[r2SCAN+rVV10] slab model of the orthorhombic Pca21 HfO2 (101) surface (free-standing, 16 cation layers), polar axis c, bare, faces named by its polarization as cut (remark: not checked against measurements; the film left that phase as it relaxed, and what it became depends on the search; the phase may yet survive in DFT; a lower form may have been missed): cation interlayer distance d_13,14, counted from the positive polar face = 1.503 angstrom, cation interlayer distance d_14,15, counted from the positive polar face = 2.199 angstrom, cation interlayer distance d_15,16, counted from the positive polar face = 1.306 angstrom
[PBEsol + Boltzmann transport with a constant mean free path] pašavaite (Pd3Pb2Te2), r2SCAN structure, axes a < c < b (remark: the same calculation in r2SCAN missed its lab check): low-field ordinary Hall constant at 295 K for a field applied along the a direction (positive if hole-like) = 2.91 ×10⁻¹⁰ m³/C, ordinary low-field Hall coefficient RH for B ∥ b at 295 K (negative for electrons) = -5.73 ×10⁻¹⁰ m³/C, low-field ordinary Hall coefficient RH at 295 K for B ∥ c = -5.86 ×10⁻¹⁰ m³/C, low-field ordinary Hall constant at 295 K, averaged over field directions (positive if hole-like) = -2.89 ×10⁻¹⁰ m³/C
[r2SCAN+rVV10//rev-vdW-DF2] the reaction CH2C(O)CHC(CH)O* → CH2C(O)CHC(C)O* + H* on Rh(211) (remark: the same calculation in rev-vdW-DF2 missed its lab check; the slab's lower magnetic state isn't used): intrinsic activation energy of the surface step, from the adsorbed reactant = 0.62 eV
[r2SCAN with HSE06 band edges] tetragonal PbTiO3 (P4mm), Fe replacing Ti, with the pure elements as reservoirs (remark: not checked against measurements): formation energy with the Fermi level at midgap = 5.29 eV, most stable charge state with the Fermi level at midgap = -1 e
[RPBE//r2SCAN+rVV10] Si(001)-(2×1):H surface, apart from the reacting sites, reaction SiH2CH3* + H* → SiH2* + CH4(g) (elimination from an adsorbed fragment; the group's CH3 leaves with the other site's H) at the two atoms of one dimer (Ge-SiH2CH3 and Ge-H), 2.36 nm² cell (remark: not checked against measurements; the path's product lies well above the lowest): activation energy of the reverse reaction starting from the adsorbed products = 0.93 eV
[ωB97M-V//r2SCAN+rVV10] α-AlF3(01-12) + 1 AlF3, reaction AlH2* + F* + SiH4(g) → AlH3* + SiH3F(g) at the added Al atom (originally bonded to 5 F), 1.92 nm² cell (remark: not checked against measurements; a state may be metastable): reaction energy of the ligand's uptake = 1.20 eV
[ωB97M-V//r2SCAN+rVV10 with a CCSD(T) cluster correction] α-cristobalite SiO2(101) terminated by 4.9 non-geminal single silanol groups per nm², reaction O-H* + SiMe3(NMe2) → O-SiMe2(NMe2)* + CH4 (first ligand exchange), 1.63 nm² cell (remark: r2SCAN+rVV10 missed its lab check on barriers; a higher saddle may lie on the way): Ea (relative to the adsorbed state) = 2.17 eV, relative energy of the transition state (zero = separated reactants) = 1.23 eV, activation energy of the reverse reaction starting from the adsorbed products = 3.25 eV
[RPBE on rescaled PBEsol geometries] cubic Cu (Fm-3m), ruthenium impurity atom on the (111) facet, unreconstructed, with the A step (close-packed, with a square microfacet), on the vicinal (557) surface with terraces 12.4 Å wide, one Ru per 7.6 Å of step, with Ru attached to the step as an adatom: Ru site moment, m(Ru) = 1.8 μB